Calculated properties

tetragonal AlFeLa2O6 (I4/m), (001) biaxial strain, ε = -1.5% by PBEsol+U (remark: not the ground state) => maximum local spin moment 4.258 μB
VSeCl (C2/m), on the lattice of VSCl by r²SCAN+D3(BJ) => maximum local spin moment 1.928 μB